crystal & space group & system & functional & remark & result \\
\hline
Mo-Mn-Fe-Ga compound MoMnFeGa & F$\bar{4}$3m & - & DFT (r2SCAN) & - & ΔE$_{f}$ 0.1 eV per atom \\
Mn-Pt compound MnPt$_{8}$ & I4/mmm & neutral platinum-site vacancy (next to 2 Mn and 10 Pt), 27-atom cell & DFT (PBEsol) & - & average outward breathing displacement of the defect's nearest neighbours -0.059 Å; max. displacement of host atoms 0.080 Å \\
TaMoSe$_{2}$Te$_{2}$ & P3m1 & bromine at the tellurium position (site 1 of 4), 1 in 12 & rVV10 & doubtful & total spin magnetic moment of the cell 0.585 μB; max. atomic spin moment m$_{s}$ 0.110 μB \\
Co-Ni-Cu compound Co$_{2}$NiCu$_{3}$ & P3m1 & (11$\bar{2}$0) face, 4.9 Å film & DFT (PBEsol) & doubtful & spin polarization near E$_{F}$ -68.70 % \\